Simulation summary

compound; system; functional; remark; ΔE for host + CH4(g) → host with C in place of one Ti + 2 H2(g) + Ti(s) [eV]; energy of the impurity at this site relative to the same kind of site 5.1 Å deep (negative means more stable here) [eV]
C_Ti in TiSi(210) (Si/Ti-terminated, site depth 0.8 Å); in the b < c < a setting, C leaves the lattice site during relaxation; RPBE on rescaled rev-vdW-DF2 geometries; "the same calculation in rev-vdW-DF2 missed its lab check on pure metals; run without spin, though it may be magnetic; metastable, as the impurity lies lower away from the site"; 5.37; -0.52